a single Mg adatom on bare InP(110); r2SCAN+rVV10; d_min(adatom–P) at the saddle point of the lowest-energy hopping path: 2.56 Å; saddle-point height over the outermost atom of the clean surface, lowest-energy hopping path: 0.75 Å; Bader charge at the transition state for the most favourable hop: 1.04 e; adatom local spin magnetic moment, magnitude, by Hirshfeld analysis at the saddle of the minimum-barrier hop: 0.00 μB